Simulation summary

| Compound | Space group | Case | Method | Remark | Result |
|---|---|---|---|---|---|
| monoclinic HfO₂ | P2₁/c | Sn-Ti pair (SnHf–TiHf), charge -1, spin 1/2, about C1 symmetry, nucleus: O with 1 Ti at 2.02 Å and 2 Hf at 2.03 to 2.09 Å, 2.02 Å from the atom with the most spin | hybrid DFT (HSE06) | - | isotropic ¹⁷O hyperfine constant A_iso 4.66 MHz; ¹⁷O anisotropic HFCC A_aniso (A∥ = A_iso + 2A_aniso) -1.83 MHz; C_Q(¹⁷O) -1.10 MHz; η 0.48; spin density integrated over the atom's Voronoi cell 0.010 electrons; N_s↑ − N_s↓ in the atom's PAW sphere -0.001 electrons |
| α-quartz O₂Si | - | S-Sn pair (SO–SnSi), charge +3, spin 1/2, about C1 symmetry, nucleus: O with 1 S at 1.55 Å and 1 Si at 1.74 Å, 1.55 Å from the atom with the most spin | DD-PBE0 on HSE06 geometries | - | isotropic ¹⁷O hyperfine constant A_iso -26.6 MHz; ¹⁷O anisotropic HFCC A_aniso (A∥ = A_iso + 2A_aniso) -26.5 MHz; C_Q(¹⁷O) -8.77 MHz; spin density integrated over the atom's Voronoi cell 0.141 electrons |
| HfO₄Zr | Pc | Al-Ta pair (AlHf–TaHf), polar orthorhombic phase, Hf and Zr in alternate (001) planes, charge -1, spin 1/2, about C1 symmetry, nucleus: O with 1 Al at 2.05 Å, 2 Zr at 2.15 to 2.31 Å and 1 Ta at 2.26 Å, 2.26 Å from the atom with the most spin | hybrid DFT (HSE06) | - | isotropic ¹⁷O hyperfine constant A_iso -0.37 MHz; ¹⁷O anisotropic HFCC A_aniso (A∥ = A_iso + 2A_aniso) -4.14 MHz; C_Q(¹⁷O) -1.32 MHz; η 0.25; spin density integrated over the atom's Voronoi cell 0.037 electrons; local p-channel spin population (PAW-sphere projection) 0.010 electrons |
| beta-Ga₂O₃ | - | In-vacancy pair (InGa–VO), charge +1, spin 1/2, on the Ga site with 4 O at a mean 1.84 Å and the O site with 3 Ga at a mean 1.91 Å, about Cs symmetry, nucleus: O with 3 Ga at 1.84 to 1.97 Å, 3.05 Å from the atom with the most spin, mean of 2 alike | PBEsol on HSE06 geometries | this charge is never the stable one | isotropic ¹⁷O hyperfine constant A_iso -17.9 MHz; ¹⁷O anisotropic HFCC A_aniso (A∥ = A_iso + 2A_aniso) -3.68 MHz; C_Q(¹⁷O) 4.02 MHz; spin density integrated over the atom's Voronoi cell 0.032 electrons |
| α-Al₂O₃ | R3̄c | Hf-vacancy pair (HfAl–VAl), charge +2, spin 2, about C1 symmetry, nucleus: O with 3 Al at 1.90 to 2.05 Å, 2.84 Å from the atom with the most spin | hybrid DFT (HSE06) | the ground state is unsure | isotropic ¹⁷O hyperfine constant A_iso -13.6 MHz; ¹⁷O anisotropic HFCC A_aniso (A∥ = A_iso + 2A_aniso) -30.6 MHz; C_Q(¹⁷O) -12.9 MHz; η 0.15; spin density integrated over the atom's Voronoi cell 0.808 electrons; N_s↑ − N_s↓ in the atom's PAW sphere 0.013 electrons |
| monoclinic O₂Zr | P2₁/c | F-Sr pair (FO–SrZr), charge 0, spin 1/2, on the O site with 3 Zr at a mean 2.09 Å, about C1 symmetry, nucleus: O with 1 O at 2.09 Å and 4 Zr at 2.21 to 2.44 Å, 2.09 Å from the atom with the most spin | DD-PBE0 on HSE06 geometries | this charge is never the stable one | isotropic ¹⁷O hyperfine constant A_iso -74.4 MHz; ¹⁷O anisotropic HFCC A_aniso (A∥ = A_iso + 2A_aniso) -67.1 MHz; C_Q(¹⁷O) -6.38 MHz; spin density integrated over the atom's Voronoi cell 0.414 electrons |